- amorphous SiO₂ with 4.1 OH/nm², band of the O-H stretch of OH bonded to Si (one mode per cell) at the reacting site before the step O-H* + O-Hf(OH)3* → (O)2Hf(OH)2* + H2O (earlier: HfCl4 binds at O-H and loses Cl as HCl, then H2O replaces the grafted group's Cl with OH, releasing HCl (three times)), 1.5 nm² cell: r2SCAN+rVV10 (remark: not checked against measurements; one small patch, and a learned potential made the glass) integrated IR absorption intensity per cell, polarised along the surface normal 19 km/mol
- CHOH adsorbed on a (111) iridium surface already carrying 1.9 ethylcyclopentadienyl ligands per square nanometer, 1.61 nm² cell: rev-vdW-DF2 net QTAIM charge on the adsorbate 0.00 e, change in surface work function after adsorption 0.00 eV, harmonic ν_max of the adsorbate 3040 1/cm
- unsupported 6-cation-layer (001) slab cleaved from ferroelectric o-Hf₀.₅Zr₀.₅O₂ (Pca21), polar axis c, Hf and Zr in alternate planes, with 1 HF taken up on each face per 26 Å² cell, faces named by its polarization as cut: PBEsol on r2SCAN+rVV10 geometries (remark: not checked against measurements; the film left that phase as it relaxed, and what it became depends on the search; rough, as the bare film leaves this phase) reaction energy per HF taken up by the bare film (negative if exothermic) -2.247 eV
- SiO₂ on (112̄0) 4H-SiC, O atom (bonded to 2 Si at 1.63 Å with an angle of 131°; 2.2 Å from the defect's centre; 0.8 Å into the 4H-SiC from the interface) at a Si vacancy (charge -1; spin moment 1 μB; 2.2 Å into the 4H-SiC from the interface) in a stack: hybrid DFT (HSE06) (remark: one small model of the interface; includes a wider rearrangement of the stack; atoms move off their sites) IAO atomic charge of oxygen in the electronic ground state -0.89 e
- tetragonal (P42/nmc) Hf0.5Zr0.5O2 with Si on 6.25% of the cation sites and Ce on 6.25% of the cation sites, stress-free, one quasi-random Hf14Zr14Si2Ce2O64 cell: r2SCAN+rVV10 (remark: this method missed its lab check; the tetragonal cell is distorted, and is tetragonal only on average; the cell is held, and may deform if free; linear only in small fields; functionals disagree widely) εr^S (static, mean) 35.5, smallest principal component of the clamped static dielectric tensor 19.4, intermediate principal clamped static permittivity ε^S 40.4, greatest principal value of the static relative permittivity tensor at zero strain change 46.6
- the gas-phase abstraction Co(Me-amd)2 + H → Co(CH3NC(CH2)NCH3)(Me-amd) + H2, Me-amd: N,N'-dimethylacetamidinate: ωB97X-D3(BJ) activation entropy at 298 K and 1 bar (from separated reactants, quintet path) -93.2 J/(mol K), zero-point contribution to the activation enthalpy (from separated reactants, quintet path) -6.3 kJ/mol
- tetragonal Ru₂Al₃ in I4/mmm, tetragonal, tungsten diffusion via vacancies, on Ru's site, paired with a vacancy of Ru: PBEsol on r2SCAN geometries (remark: not checked against measurements; an upper bound; activation energies built on it missed their lab check) migration barrier within the (001) plane 3.31 eV, upper bound on the 3D migration barrier 6.84 eV, E_saddle,max (solute hops) − E_min (solute–vacancy pair) 2.60 eV
- Zn₂SnO₄ (P₄₁₂₂) with In at 1.5×10²¹ cm⁻³ on 6.25% of Zn sites, periodic array of neutral dopants, site beside 6 O, at the undoped r2SCAN lattice, site symmetry 2, no spin-orbit coupling: LAK on r2SCAN geometries (remark: not checked against measurements; another form is close in energy, and other methods may prefer it) free-electron count per dopant 1
- aluminum nitride, vacancy–magnesium defect pair (V_N–Mg_Al), charge -1, spin 1/2, about Cs symmetry, nucleus: Al with 4 N at 1.88 to 1.89 Å, 3.04 Å from the atom with the most spin: r2SCAN on HSE06 geometries (remark: the sign means little, as η is near 1) quadrupole coupling constant CQ(²⁷Al) -0.81 MHz
- monoclinic zirconium dioxide, titanium–hafnium defect pair (Ti_Zr–Hf_Zr), charge -2, spin 1, about C1 symmetry, nucleus: Hf with 7 O at 2.08 to 2.27 Å, part of the defect, 3.4 Å from the atom with the most spin: DD-PBE0 on HSE06 geometries spin density integrated over the atom's Voronoi cell 0.009 electrons
- amorphous InGaZnO₄ with 6.9 OH/nm², band of the Ga-O stretch of OH bonded to Ga (one mode per cell) at the reacting site before the step O-H* + O-SiMe2(NMe2)* → (O)2SiMe2* + HNMe2 (earlier: SiMe2(NMe2)2 binds at O-H and loses NMe2 as HNMe2), 1.2 nm² cell: rev-vdW-DF2 (remark: one small patch, and a learned potential made the glass) ⟨d⟩ of the stretching bonds 1.844 Å
- amorphous HfO2 with 6.7 F per nm², surface Hf atom (bonded to 3 O and 3 F, and to N of the adsorbate; 2.7 Å below the adsorbate-free surface's top heavy atom) beside intact adsorbed HNMe2, coverage 0.84 per nm²: HSE06 ΔSCF on r2SCAN+rVV10 geometries (remark: its lab check passed, but had no case like this; one small patch, and a learned potential made the glass; the surface is metastable, as it has a lower form; a bond of the surface opens; less sure for a transition metal in a compound) Hf 4f7/2 BE shift from the substrate signal 0.59 eV
- diamond cubic Si in Fd-3m, Zn on Si's site next to Zn on Si's site, in its lowest form at each charge: hybrid DFT (HSE06) (remark: the spin is unsure) minimum principal component of the elastic dipole tensor for q = 0 (positive = expansive) -2.2 eV, intermediate eigenvalue of the elastic dipole tensor in charge state 0 (positive for lattice expansion) 7.4 eV, elastic dipole tensor, max. principal value (q = 0, > 0 for expansion) 7.4 eV
- SiH₄* → SiH₃* + H* on a RuSi(110) slab (CsCl type, Ru/Si-terminated) with a preadsorbed Si coverage of 14.4 nm⁻², 0.97 nm² cell: RPBE//rev-vdW-DF2 (remark: the surface itself rearranges) forward barrier Ea,fwd, referenced to the adsorbed reactant 1.02 eV, reverse activation energy relative to the separately adsorbed products 1.52 eV, ETS relative to the gas-phase reactant 1.11 eV
- manganese substituting for molybdenum next to one hydrogen adatom in free-standing monolayer 2H-MoSe₂: r2SCAN+rVV10 (remark: such values missed their lab check) (-/2-) level relative to the valence band maximum 2.27 eV, (-/2-) level's depth below the conduction band minimum -0.70 eV, (-1/-2) charge transition level relative to the vacuum level -3.31 eV
- (001)-oriented anatase TiO₂ after surface hydroxylation (4.7 × 10¹⁴ terminal OH groups/cm²), F atom (bonded to Mo; F-Mo 1.83 Å; one of 2 alike) of intact adsorbed MoF6, coverage 0.78 per nm²: HSE06 ΔSCF on r2SCAN+rVV10 geometries (remark: its lab check passed, but had no case like this; the real surface's full reconstruction is left out; at best metastable, as a reacted form is lower) F 1s binding energy (referenced to the vacuum level of the adsorbate-free surface, calibrated to one measured line) 691.18 eV
- decomposition of HCHO* to CH₂* + O* over Ru(0001) in the presence of coadsorbed cyclopentadienyl (Cp) at 1.9 nm⁻², 1.59 nm² cell: RPBE//rev-vdW-DF2 (remark: any barrier to entering the layer is left out) ETS relative to the gas-phase reactant 0.40 eV
- excess chlorine atom in a-Ti₃₇Al₂₇C₃₆, mean over cells, most stable site half filled in equilibrium with ideal Cl2 gas: PBEsol on rescaled r2SCAN geometries (remark: not checked against measurements; a site's energy may be too low, if the glass itself settled; a most stable site has a host atom moved to another place, and a lower one may have been missed; the glass itself settled at a site, which makes this unsure; a learned potential made the glass) decimal logarithm of the gas-phase pressure in bar at 25 °C -21.5, decimal logarithm of the gas-phase pressure in bar at 100 °C -15.4, decimal logarithm of the gas-phase pressure in bar at 400 °C -4.6
- orthorhombic lutetium monosilicide in Cmcm, orthorhombic, atomic site-swapping disorder, long-range order parameter 0.75, where 1 is ordered and 0 random: r2SCAN on PBEsol geometries (remark: the lattice partly rebuilt itself on relaxing; a cell changed shape, which a film might not allow; not fully relaxed) N(EF) 0.49 states/(eV atom), ΔE per atom with respect to the ideal crystal 0.298 eV per atom
- α-aluminum oxide in R3̄c, rhombohedral, yttrium–magnesium defect pair (Y_Al–Mg_Al), charge 0, spin 1/2, about C1 symmetry, nucleus: O with 4 Al at 1.86 to 1.99 Å, 2.55 Å from the atom with the most spin: hybrid DFT (HSE06) isotropic hyperfine interaction with the oxygen-17 nucleus -6.50 MHz, ¹⁷O anisotropic HFCC A_aniso (A∥ = A_iso + 2A_aniso) -8.44 MHz, eQV_zz/h at the ¹⁷O nucleus 1.90 MHz, EFG asymmetry parameter η 0.65, spin density integrated over the atom's Voronoi cell 0.046 electrons, s-orbital spin population in the atom's PAW sphere 0.001 electrons
- SnO₂ glass, reaction Sn-O + H2O → Sn-OH + H-O of one molecule with one Sn-O bond, at one 1.97 Å bond picked for a low product, with the attacked Sn bonded to 5 O, and the leaving O to 2 Sn at an angle of 142° to the bond, with the molecule beside it, before it reacts: r2SCAN+rVV10 (remark: a learned potential made the glass; other bonds change too) Bader atomic charge Q of the attacked tin centre 2.52 e, Bader charge on the leaving O atom -1.26 e, Bader charge on the O atom of the molecule -1.32 e, atoms-in-molecules (AIM) net charge of the transferred hydrogen 0.68 e
- gamma-InSe in R3m, interstitial Ni: r2SCAN+rVV10 (remark: a lower state may be missing) number of unpaired spins in charge state +1 1, number of unpaired spins in charge state 0 0.0, μ_Ni in the PAW sphere at defect charge state q = +1 0.53 Bohr magnetons
- indium phosphide, hydrogen–nitrogen defect pair (Hᵢ–N_P), charge +1, C3v symmetry, local vibrational mode: the 2nd highest of 4, a bend or wag of H across its bond to N, 2-fold degenerate: DFT (r2SCAN) harm. freq. 803 1/cm, harmonic frequency calculated in the 64-atom host supercell with one k-point 808 1/cm, harmonic frequency with the defect's H replaced by D 599 1/cm, harmonic wavenumber after ¹⁴N → ¹⁵N isotopic substitution at the defect N atom 801 1/cm
- isolated Mo adatom on Al(111) under 1.5% biaxial compressive strain: RPBE (remark: the same calculation in r2SCAN+rVV10 missed its lab check on metal adatoms; functionals disagree on its spin) energy change on adsorbing an isolated atom on the surface (negative if bound) -2.632 eV
- F/Si₀.₅Ge₀.₅(100)-(2×1) at a coverage of one F on each dimer atom, etch step F2(g) → F (on a further Ge) + F (on the site's neighbour Si and a further Ge), with the surface's Si-Ge parted (the first reaction of F2 near the Si-Si back bond of (*Si)2SiF2; once the site has reacted with 1 F2), near the site: one Si that starts bonded to Si at 2.33, Ge at 2.39, Ge at 2.39 and Ge at 2.40 Å, 1.22 nm² cell: transition-state theory on HSE06-D3(BJ)//r2SCAN+rVV10 (remark: r2SCAN+rVV10 missed its lab check on barriers; another bond may react more easily; one random arrangement of the alloy) log₁₀ of the barrier-crossing rate (s⁻¹ per free site) from the gas phase at 25 °C and 1 Torr 0.9, log₁₀ of the barrier-crossing rate (s⁻¹ per free site) from the gas phase at 250 °C and 1 Torr 1.9, log₁₀ of the barrier-crossing rate (s⁻¹ per free site) from the gas phase at 600 °C and 1 Torr 2.6
- β-gallium(III) oxide in C2/m, monoclinic, germanium–aluminum defect pair (Ge_Ga–Al_Ga), charge +1, on the Ga site with 6 O at 1.94 to 2.07 Å and the Ga site with 4 O at 1.84 to 1.87 Å, atom: Al with 6 O at 1.87 to 1.98 Å, part of the defect: r2SCAN ΔSCF (remark: such values missed their lab check, which had only other elements) Al 2p core-level binding energy shift relative to substitutional Al on the Ga site in charge state 0 0.46 eV, Al 2p BE shift due to initial-state effects, relative to the Al-on-Ga defect at q = 0 0.46 eV, Al 2p XPS shift due to final-state effects (referenced to aluminum substituting for gallium in the 0 charge state) 0.00 eV
- amorphous In-Ga-Zn oxide (In:Ga:Zn = 1:1:2), O atom (bonded to 3 In; 3.54 Å from the defect) at interstitial H (charge -1; as H on metal; nearest metals Ga at 1.7 Å, In at 1.9 Å, Zn at 2.8 Å, Zn at 2.9 Å and Zn at 3.2 Å): LAK on r2SCAN geometries (remark: such values missed their lab check; a learned potential made the glass; usually not the lowest form at this charge) nuclear quadrupole coupling constant C_Q of ¹⁷O 5.42 MHz
- Al3Sc in Pm-3m, free-standing 3.07 nm thick (111) film, 13 atomic layers, with 3.5 F atoms/nm² adsorbed in an ordered layer on the top face: DFT (r2SCAN) relaxed interlayer distance between layers 1 and 2 from the top 2.388 Å, relaxed interlayer distance between layers 2 and 3 from the top 2.378 Å, relaxed interlayer distance between layers 3 and 4 from the top 2.363 Å
- interstitial H in a stack of amorphous ZrO2 between TiN(001) electrodes with 5.2 more O per nm², 2.7 Å inside the electrode from interface 1, 8.6×10¹³ per cm²: DFT (PBEsol) (remark: one site in one model) charge state of the H atom by Bader charge partitioning 0.17 e
- reaction H2* + Cl* → HCl* + H* on Al/Cu-terminated θ-CuAl2(101): RPBE//rev-vdW-DF2 E_act vs. separately adsorbed reactants 1.34 eV
- acid hydrolysis of the Si–O bond in the SiO₂ cluster model Si(OH)₃-OSiH₃ by aqueous H₃O⁺, 6 further explicit waters, etchant at 1 mol/L, associative path: PBE0-D3(BJ)/SMD//B3LYP-D4 (remark: this method missed its lab check; probably too high, as the hydronium must stay beside the bond) Gibbs free energy barrier at 25 °C (largest rise from the reactants or any preceding minimum) 73.0 kJ/mol, common logarithm of the transition-state theory (TST) rate per bond per second in 1 molar etchant at 25 °C 0.0
- amorphous InZnO_x (In/Zn = 2/1), In atom (bonded to 6 O; 2.93 Å from the defect) at an O vacancy holding two H (charge +2; as one H on metal and a hydroxyl; the missing O was bonded to 4 In; nearest metals In at 2.1 Å, In at 2.3 Å, In at 2.3 Å, In at 2.7 Å and Zn at 3.7 Å): LAK on r2SCAN geometries (remark: such values missed their lab check, which had only other elements; a learned potential made the glass) ¹¹⁵In NQCC (C_Q) -205 MHz